Computed values

DFT (PBE) run on hexagonal SmRh3B2 [P6/mmm] finished: energy of formation = -0.69 eV per atom
hybrid DFT (HSE06) run on CrNbF6 [R-3] finished: calculated band gap = 1.39 eV
hybrid DFT (HSE06) run on rhombohedral TiSnO3 [R-3] finished: calculated least direct gap = 2.99 eV, density = 4.17 g/cm³, energy above competing phases = 7 meV/atom
DFT (PBE) run on TaMnNi2 [I4/mmm] finished: calculated band gap = 0.00 eV